According to r2SCAN, O vacancy with added F near the amorphous Al2O3/amorphous InGaZnO4 interface (at a depth of 2.0 Å in amorphous Al2O3 from interface 1) (remark: one site in one model; a lower structure may be missing; not checked against measurements) has a passivation reaction energy (negative if exothermic) exchanging atoms with F2 molecules (Fermi level at mid-gap of amorphous InGaZnO4) of -4.49 eV and a passivation reaction energy (negative if exothermic) from HF, releasing 1/2 H2 (Fermi level at mid-gap of amorphous InGaZnO4) of -1.67 eV.